| compound | space group | system | functional | unit cell dimension a [Å] | b-axis lattice constant [Å] | c [Å] | density [g/cm^3] | average nearest-neighbor distance [Å] |
|---|---|---|---|---|---|---|---|---|
| YGaSc2In2N6 | C2 | at 2 GPa | GGA-PBE | 5.592 | 9.913 | 5.579 | 6.338 | 2.194 |